DFT results

crystal & space group & system & functional & remark & result \\
\hline
Nb2Ir9Rh & P4/mmm & Co substituting for Rh, 1 in 4 & PBEsol & doubtful & net magnetic moment of the simulation cell (spin only) 2.283 μB; largest local spin magnetic moment μ$_{spin}$ 1.756 μB \\
BaHf$_2$O$_5$ & C2/m & substitutional As impurity at the O site (site 3 of 8), 1 in 30 & PBEsol & - & net magnetic moment of the simulation cell (spin only) 1 μB; largest local spin magnetic moment μ$_{spin}$ 0.376 μB \\
scheelite-type YVO4 & I41/a & Te substituting for V, 1 in 4 & r²SCAN & - & net magnetic moment of the simulation cell (spin only) 0.999 μB; largest local spin magnetic moment μ$_{spin}$ 0.213 μB \\
monoclinic HfO2 & P21/c & Mg substituting for Hf, 25% Mg & rev-vdW-DF2 & - & net magnetic moment of the simulation cell (spin only) 1.999 μB; largest local spin magnetic moment μ$_{spin}$ 0.523 μB \\
ZnInF5 & C2/c & Se substituting for F (site 1 of 3), 1 in 20 & r2SCAN+D3(BJ)-ATM & - & net magnetic moment of the simulation cell (spin only) 1 μB; largest local spin magnetic moment μ$_{spin}$ 0.609 μB \\
Zn2CrAl3O8 & R-3m & Mn substituting for Cr, 1 in 4 & r2SCAN+rVV10 & - & net magnetic moment of the simulation cell (spin only) 13 μB; largest local spin magnetic moment μ$_{spin}$ 3.471 μB \\
Ag$_2$CrPd$_9$ & P4/mmm & substitutional Ti impurity at the Cr site, 1 in 4 & r²SCAN & not the ground state; doubtful & net magnetic moment of the simulation cell (spin only) 2.373 μB \\
tantalum dioxyfluoride (TaO$_2$F) & Imma & neutral F monovacancy, 32-atom cell & MS-B86bl & doubtful & net magnetic moment of the simulation cell (spin only) 0.321 μB; largest local spin magnetic moment μ$_{spin}$ 0.067 μB \\
PtBr2I2 & C2/m & S substituting for Br, 1 in 10 & TASK & - & net magnetic moment of the simulation cell (spin only) 0.998 μB; largest local spin magnetic moment μ$_{spin}$ 0.582 μB \\
beta-tellurium trioxide & - & substitutional B impurity at the Te site, 1 in 8 & LDA & - & net magnetic moment of the simulation cell (spin only) 0.999 μB; largest local spin magnetic moment μ$_{spin}$ 0.368 μB \\
zircon-type lanthanum vanadate & - & substitutional Zn impurity at the vanadium site, 1 in 6 & r2SCAN+rVV10 & - & net magnetic moment of the simulation cell (spin only) 3 μB; largest local spin magnetic moment μ$_{spin}$ 0.577 μB \\
Al$_4$Ga$_2$InP$_7$ & Imm2 & neutral Ga antisite on the P site (site 2 of 7), 28-atom cell & TASK & doubtful: the moment doesn't fit the electron count, so bands are partly filled on this k-mesh & net magnetic moment of the simulation cell (spin only) 1 μB; largest local spin magnetic moment μ$_{spin}$ 0.229 μB \\
yttrium orthoaluminate (YAlO$_3$) & Pnma & substitutional Cd impurity at the Al site, 1 in 8 & r²SCAN & - & net magnetic moment of the simulation cell (spin only) 1 μB; largest local spin magnetic moment μ$_{spin}$ 0.182 μB \\
AlIn$_2$N$_3$ & Cm & neutral N monovacancy (site 6 of 6), 36-atom cell & LDA & doubtful & net magnetic moment of the simulation cell (spin only) 0.000 μB; largest local spin magnetic moment μ$_{spin}$ 0.000 μB \\
Bi$_2$Se$_6$Sr$_3$ & R-3m & substitutional Sn impurity at the Bi site, 1 in 6 & rVV10 & doubtful: the moment doesn't fit the electron count, so bands are partly filled on this k-mesh & net magnetic moment of the simulation cell (spin only) 0.875 μB; largest local spin magnetic moment μ$_{spin}$ 0.135 μB \\
AlB$_3$N$_4$ & P-43m & neutral B monovacancy, 32-atom cell & r²SCAN & - & net magnetic moment of the simulation cell (spin only) 3 μB; largest local spin magnetic moment μ$_{spin}$ 0.449 μB \\
Ga$_5$In$_3$Se$_8$ & P3m1 & substitutional Sn impurity at the Ga site (site 4 of 5), 1 in 15 & r2SCAN+D3(BJ) & doubtful & net magnetic moment of the simulation cell (spin only) 0.333 μB; largest local spin magnetic moment μ$_{spin}$ 0.053 μB \\
As$_2$BaO$_8$Ti & P-3 & substitutional Cl impurity at the O site (4-fold site), 1 in 24 & PBEsol & - & net magnetic moment of the simulation cell (spin only) 1 μB; largest local spin magnetic moment μ$_{spin}$ 0.234 μB \\
As$_3$CsMg$_4$ & P4/mmm & neutral As monovacancy (8-fold site), 32-atom cell & vdW-DF-cx & doubtful & net magnetic moment of the simulation cell (spin only) 0.000 μB; largest local spin magnetic moment μ$_{spin}$ 0.000 μB \\
AlO$_6$ScY$_2$ & R-3 & substitutional Ti impurity at the Sc site, 1 in 4 & MGGAC & - & net magnetic moment of the simulation cell (spin only) 1.009 μB; largest local spin magnetic moment μ$_{spin}$ 0.832 μB \\
Ba8Sb4OH2 & I4/mmm & neutral H vacancy, 30-atom cell & PBEsol & doubtful: the moment doesn't fit the electron count, so bands are partly filled on this k-mesh & net magnetic moment of the simulation cell (spin only) 0.838 μB; largest local spin magnetic moment μ$_{spin}$ 0.066 μB \\
CrN$_4$Ti$_2$Zr & P4/mmm & neutral N monovacancy (next to 4 Ti and 2 Zr), 32-atom cell & r²SCAN & doubtful & net magnetic moment of the simulation cell (spin only) 12.09 μB \\
Cl$_4$F$_2$OsRb$_2$ & C2/m & neutral Cl monovacancy, 36-atom cell & PBEsol & - & net magnetic moment of the simulation cell (spin only) 7 μB; largest local spin magnetic moment μ$_{spin}$ 1.005 μB \\
barium zinc pyrophosphate (BaZnP$_2$O$_7$) & P-1 & substitutional Ga impurity at the Zn site, 1 in 4 & PBEsol & - & net magnetic moment of the simulation cell (spin only) 1 μB; largest local spin magnetic moment μ$_{spin}$ 0.254 μB \\
MgNi2 & Fd-3m & Mn substituting for Ni, 1 in 16 & PBEsol+SOC & doubtful & net magnetic moment of the simulation cell (spin only) 3.056 μB \\
niobium(V) oxide (Nb$_2$O$_5$) & C2/m & substitutional Ca impurity at the Nb site, 1 in 8 & r²SCAN & - & net magnetic moment of the simulation cell (spin only) 1 μB; largest local spin magnetic moment μ$_{spin}$ 0.544 μB \\
In3Ga5P5As3 & Pmm2 & neutral P vacancy (site 1 of 5), 32-atom cell & r2SCAN+D3(BJ) & doubtful & net magnetic moment of the simulation cell (spin only) 0.481 μB; largest local spin magnetic moment μ$_{spin}$ 0.051 μB \\
spinel magnesium orthogermanate & - & substitutional Pt impurity at the Ge site, 1 in 8 & LDA & - & net magnetic moment of the simulation cell (spin only) 1.999 μB; largest local spin magnetic moment μ$_{spin}$ 1.011 μB \\
ilmenite-type zinc metasilicate & - & substitutional Ni impurity at the Zn site, 1 in 8 & r2SCAN+rVV10 & - & net magnetic moment of the simulation cell (spin only) 2 μB; largest local spin magnetic moment μ$_{spin}$ 1.683 μB \\
ClMnS$_2$Sb & Pnma & substitutional Se impurity at the S site (5-fold site), 1 in 16 & r²SCAN & not the ground state & net magnetic moment of the simulation cell (spin only) 40 μB; largest local spin magnetic moment μ$_{spin}$ 4.497 μB \\
tetragonal gadolinium molybdate & - & substitutional Ta impurity at the Mo site (site 1 of 2), 1 in 6 & r²SCAN & - & net magnetic moment of the simulation cell (spin only) 29 μB; largest local spin magnetic moment μ$_{spin}$ 6.748 μB \\
AsGa$_2$InN$_2$ & P3m1 & neutral Ga monovacancy (next to 4 N), 48-atom cell & LDA & doubtful & net magnetic moment of the simulation cell (spin only) 0.396 μB; largest local spin magnetic moment μ$_{spin}$ 0.026 μB \\